Compound & System & Theory & Remark & Dissociation energy (T = 0 K) [eV] \\
\hline
dissociation of SnBrI$_2$⁻ into SnBrI and I⁻ in the gas phase & - & ωB97M-V//ωB97X-D3(BJ) & not checked against measurements & 1.90 \\
the gas-phase dissociation Ni(CO)3(NMe3)⁺ → Ni(CO)2(NMe3) + CO⁺ & - & ωB97M-V//ωB97X-D3(BJ) & not checked against measurements; the double hybrid and the other functionals disagree & 8.65 \\
the gas-phase dissociation CH3CCl3⁺ (in loosely held pieces) → CCl3CH2 + H⁺ & parent molecule: 1,1,1-trichloroethane & ωB97M-V//ωB97X-D3(BJ) & not checked against measurements & 7.27 \\
the gas-phase dissociation BCl(OMe)⁻ → B(OMe) + Cl⁻ & - & ωB97M-V//ωB97X-D3(BJ) & not checked against measurements & 0.45 \\
the gas-phase dissociation MoO2(NMe2)⁻ → MoO2 + NMe2⁻ & - & ωB97M-V//ωB97X-D3(BJ) & not checked against measurements & 4.98 \\
the gas-phase dissociation CHClBr2⁻ (in loosely held pieces) → CClBr2 + H⁻ & - & ωB97M-V//ωB97X-D3(BJ) & not checked against measurements & 4.46 \\
gas-phase dissociation EtC≡CEt⁺ → CH3CHCCCH2CH3⁺ + H & parent molecule: 3-hexyne & ωB97M-V//ωB97X-D3(BJ) & not checked against measurements & 1.81 \\
gas-phase dissociation SbH2(NMe2)⁺ → SbH2 + NMe2⁺ & - & ωB97M-V//ωB97X-D3(BJ) & not checked against measurements; a ground state's spin is unsure; the ion is taken intact, though it has a lower isomer & 3.24 \\
gas-phase dissociation GeMe3(OCH2CF3)⁻ → GeMe2(OCH2CF3) + CH3⁻ & - & ωB97M-V//ωB97X-D3(BJ) & not checked against measurements; the ion is at best metastable; a dipole-bound anion wouldn't show in this basis & 2.65 \\
gas-phase dissociation GeMe3(vinyl)⁺ → GeMe2(vinyl) + CH3⁺ & - & ωB97M-V//ωB97X-D3(BJ) & not checked against measurements & 4.19 \\
gas-phase dissociation B(O)Me⁺ → BMe + O⁺ & - & ωB97M-V//ωB97X-D3(BJ) & not checked against measurements; unsure, as CCSD(T) disagrees & 11.02 \\
gas-phase dissociation BF3(SMe2)⁺ (in loosely held pieces) → BF3⁺ + Me2S & - & ωB97M-V//ωB97X-D3(BJ) & not checked against measurements; unsure, as CCSD(T) disagrees & 6.81 \\
gas-phase dissociation ZrH(NHMe)3⁺ → Zr(NHMe)3 + H⁺ & - & ωB97M-V//ωB97X-D3(BJ) & not checked against measurements & 8.91 \\
gas-phase reaction AlH$_3$(PH$_3$)⁻ (weakly bound complex) → AlH$_3$⁻ + PH$_3$ & - & ωB97M-V//ωB97X-D3(BJ) & not checked against measurements & 0.40 \\
gas-phase reaction GeCl(NH$_2$)$_3$⁻ → Ge(NH$_2$)$_3$⁻ + Cl & - & ωB97M-V//ωB97X-D3(BJ) & not checked against measurements & 2.82 \\
the gas-phase dissociation AlBr3(CO)⁺ → AlBr2(CO) + Br⁺ & - & ωB97M-V//ωB97X-D3(BJ) & not checked against measurements & 6.00 \\